[ωB97X-D3(BJ)] gaseous GeCl4(NMe3), name: tetrachloro(trimethylamine)germanium: net Hirshfeld charge on the Ge atom = 0.41 e, minimum Hirshfeld atomic charge q(Cl) = -0.22 e, most positive Hirshfeld charge on a single Cl atom = -0.12 e, Hirshfeld charge on the trimethylamine ligand = 0.18 e
[ωB97X-D3(BJ)] gaseous Ge(OMe)⁺, singlet, cation of: methoxogermanium: net Hirshfeld charge on the Ge atom = 0.91 e, Hirshfeld fragment charge of CH3O = 0.09 e
[ωB97X-D3(BJ)] gaseous Ge(OH)(dmamp)⁻, doublet, rearranged, anion of: (1-dimethylamino-2-methyl-2-propoxo)(hydroxo)germanium (remark: the ion is at best metastable): net Hirshfeld charge on the Ge atom = -0.20 e, Hirshfeld spin population on the Ge atom = 0.81
[ωB97X-D3(BJ)] gaseous GeH2(C2H4)⁻, doublet, rearranged, anion of: (ethylene)dihydridogermanium: net Hirshfeld charge on the Ge atom = -0.28 e, Hirshfeld spin population on the Ge atom = 0.20
[ωB97X-D3(BJ)] gaseous GeCl2I⁺, singlet, cation of: dichloroiodogermyl radical: net Hirshfeld charge on the Ge atom = 0.57 e, q_Hirshfeld per Cl atom = 0.07 e, net Hirshfeld charge on the I atom = 0.29 e
[ωB97X-D3(BJ)] gaseous Ge(NMe2)2, name: bis(dimethylamido)germanium: net Hirshfeld charge on the Ge atom = 0.23 e, net charge on each dimethylamido ligand from Hirshfeld population analysis = -0.12 e
[ωB97X-D3(BJ)] gaseous GeH3(NCO)⁻, doublet, anion of: (isocyanato)germane: net Hirshfeld charge on the Ge atom = 0.04 e, minimum Hirshfeld atomic charge q(H) = -0.16 e, most positive Hirshfeld charge on a single H atom = -0.12 e, Hirshfeld charge on the isocyanato ligand = -0.65 e, Hirshfeld spin population on the Ge atom = 0.62, lowest integrated spin density on a single H atom (Hirshfeld partitioning) = 0.02
[ωB97X-D3(BJ)] gaseous Ge(SH)2⁺, doublet, cation of: bis(sulfanyl)germanium: net Hirshfeld charge on the Ge atom = 0.57 e, Hirshfeld fragment charge per hydrosulfido ligand = 0.21 e, Hirshfeld spin population on the Ge atom = 0.59, Hirshfeld spin population on each sulfanyl ligand = 0.21
[ωB97X-D3(BJ)] gaseous GeBr4⁻, doublet, anion of: germanium tetrabromide: net Hirshfeld charge on the Ge atom = 0.18 e, minimum Hirshfeld atomic charge q(Br) = -0.34 e, most positive Hirshfeld charge on a single Br atom = -0.26 e, Hirshfeld spin population on the Ge atom = 0.29, lowest integrated spin density on a single Br atom (Hirshfeld partitioning) = 0.10, maximum Hirshfeld net spin (α − β) at any one bromine centre = 0.26
[ωB97X-D3(BJ)] gaseous GeHI3, name: triiodogermane: net Hirshfeld charge on the Ge atom = 0.24 e, net Hirshfeld charge on the H atom = -0.03 e, q_Hirshfeld per I atom = -0.07 e
[ωB97X-D3(BJ)] gaseous GeCl3I⁺, doublet, cation of: trichloroiodogermane: net Hirshfeld charge on the Ge atom = 0.45 e, q_Hirshfeld per Cl atom = 0.01 e, net Hirshfeld charge on the I atom = 0.53 e, Hirshfeld spin population on the Ge atom = 0.01, lowest integrated spin density on a single Cl atom (Hirshfeld partitioning) = 0.00, maximum Hirshfeld net spin (α − β) at any one chlorine centre = 0.06
[ωB97X-D3(BJ)] gaseous GeBr4, name: germanium tetrabromide: net Hirshfeld charge on the Ge atom = 0.32 e, q_Hirshfeld per Br atom = -0.08 e
[ωB97X-D3(BJ)] gaseous GeMe3(NSi2H6)⁺, doublet, cation of: (disilylamino)trimethylgermane: net Hirshfeld charge on the Ge atom = 0.50 e, lowest sum of Hirshfeld atomic charges over one CH3 ligand = 0.01 e, highest signed partial charge on one Me ligand (Hirshfeld partitioning) = 0.02 e, Hirshfeld charge on the disilylamido ligand = 0.47 e, Hirshfeld spin population on the Ge atom = 0.03, lowest spin population on any one methyl ligand from Hirshfeld analysis = 0.00
[ωB97X-D3(BJ)] gaseous Ge(allyl)Cl3⁺, doublet, cation of: (allyl)trichlorogermane: net Hirshfeld charge on the Ge atom = 0.48 e, total Hirshfeld charge of the allyl fragment = 0.58 e, q_Hirshfeld per Cl atom = -0.03 e, Hirshfeld spin population on the Ge atom = 0.09, Hirshfeld spin population on the allyl ligand = 0.83, unpaired spin population on each chlorine from Hirshfeld analysis = 0.02
[ωB97X-D3(BJ)] gaseous GeI4⁺, doublet, rearranged, cation of: germanium tetraiodide: net Hirshfeld charge on the Ge atom = 0.25 e, minimum Hirshfeld atomic charge q(I) = 0.12 e, most positive Hirshfeld charge on a single I atom = 0.25 e, Hirshfeld spin population on the Ge atom = 0.01, lowest integrated spin density on a single I atom (Hirshfeld partitioning) = -0.01, maximum Hirshfeld net spin (α − β) at any one iodine centre = 0.50
[ωB97X-D3(BJ)] gaseous Ge(SMe)4, name: tetrakis(methanethiolato)germane: net Hirshfeld charge on the Ge atom = 0.28 e, Hirshfeld charge on each methanethiolato ligand = -0.07 e
[ωB97X-D3(BJ)] gaseous GeFI3, name: fluorotriiodogermane: net Hirshfeld charge on the Ge atom = 0.32 e, net Hirshfeld charge on the F atom = -0.23 e, q_Hirshfeld per I atom = -0.03 e
[ωB97X-D3(BJ)] gaseous GeCl3(NEt2), name: trichloro(diethylamino)germane: net Hirshfeld charge on the Ge atom = 0.45 e, minimum Hirshfeld atomic charge q(Cl) = -0.15 e, most positive Hirshfeld charge on a single Cl atom = -0.12 e, total Hirshfeld charge of the N(C2H5)2 fragment = -0.05 e
[ωB97X-D3(BJ)] gaseous GeCp2, name: bis(cyclopentadienyl)germanium: net Hirshfeld charge on the Ge atom = 0.31 e, Hirshfeld (stockholder) charge per cyclopentadienyl fragment = -0.15 e
[ωB97X-D3(BJ)] gaseous GeMe3(OiPr)⁺, doublet, cation of: isopropoxytrimethylgermane: net Hirshfeld charge on the Ge atom = 0.53 e, Hirshfeld charge on each CH3 ligand = 0.02 e, Hirshfeld charge on the isopropoxide ligand = 0.42 e, Hirshfeld spin population on the Ge atom = 0.01, Hirshfeld spin population of each methyl group bound to the central atom = 0.02, Hirshfeld spin population on the isopropoxide ligand = 0.94
[ωB97X-D3(BJ)] gaseous GeH3(iPr), name: isopropylgermane: net Hirshfeld charge on the Ge atom = 0.27 e, charge from Hirshfeld population analysis on each terminal H bound to the central Ge = -0.07 e, q_Hirshfeld(iPr) = -0.06 e
[ωB97X-D3(BJ)] gaseous Ge(NMe2)2⁺, doublet, cation of: bis(dimethylamido)germanium: net Hirshfeld charge on the Ge atom = 0.43 e, lowest charge on any dimethylamino ligand from Hirshfeld population analysis = 0.11 e, maximum Hirshfeld group charge q(NMe2) of an individual dimethylamido ligand = 0.45 e, Hirshfeld spin population on the Ge atom = 0.05, minimum Hirshfeld spin population on a single dimethylamido ligand = 0.04, highest Hirshfeld spin population of any NMe2 group = 0.91
[ωB97X-D3(BJ)] gaseous GeHBr2⁻, singlet, anion of: dibromogermyl radical: net Hirshfeld charge on the Ge atom = -0.08 e, net Hirshfeld charge on the H atom = -0.14 e, q_Hirshfeld per Br atom = -0.39 e
[ωB97X-D3(BJ)] gaseous GeBrI3⁻, doublet, anion of: bromotriiodogermane: net Hirshfeld charge on the Ge atom = 0.13 e, net Hirshfeld charge on the Br atom = -0.26 e, minimum Hirshfeld atomic charge q(I) = -0.30 e, most positive Hirshfeld charge on a single I atom = -0.29 e, Hirshfeld spin population on the Ge atom = 0.19, Hirshfeld spin population on the Br atom = 0.08